When tetragonal Cu4 Si1 (I4/m) (under uniaxial strain of +0.75% in the [001] direction) is calculated with HSE06, the volume is 12.0 Å³/atom.
We ran PET-OMat-S (machine-learned potential) on Ba2SrWO6 (Fm-3m) (on the lattice of Ba2CaWO6) and found that its lowest optical phonon at the zone centre (negative if imaginary) is -145.6 cm⁻¹.